Calculated properties

HISS predicts that interstitial O near the interface of orthorhombic HfO2(100) on amorphous SiO2 (5.6 Å into the orthorhombic HfO2 from interface 2, bonded to 3 Hf + 1 O at charge 0, bonded to 3 Hf at charge -2) (remark: one site in one model; a metastable level in HSE06; the same calculation in HSE06 missed its lab check) has a position of the 0/-1 level above the valence-band top of orthorhombic HfO$_2$ of 3.59 eV and a position of the -1/-2 level above the valence-band top of orthorhombic HfO$_2$ of 2.33 eV.